Computed values

Q: What does DFT (PBEsol) give for Hg2ZnMg3Sr3Ba3N3 (space group Pmmm)?
A: The mean bond length at the Hg site for 8-fold coordination is 3.479 Å.

Task: estimate the DFT (PBEsol) result for Ba6ZnHg2In3 (space group Immm).
Answer: mean bond length at the Hg site for 8-fold coordination 3.578 Å